r²SCAN+rVV10 run on C19H15BBrNO2 (P-1) finished: atomic volume = 10 Å3/atom
r²SCAN+rVV10 run on La5Sb4P (I4/mmm) finished: shortest La–P bond length = 3.03 angstrom, shortest La–Sb bond length = 3.18 angstrom